{"formula": "amorphous InGaZnO4 (cooled at 270 K/ps)", "case": "In atom (bonded to 6 O at 2.05 to 2.25 Å), defect-free, quenched sample 8", "xc": "r2SCAN", "remark": "such values missed their lab check, which had only other elements; a learned potential made the glass", "¹¹⁵In C_Q [MHz]": 218, "EFG asymmetry parameter η": 0.56}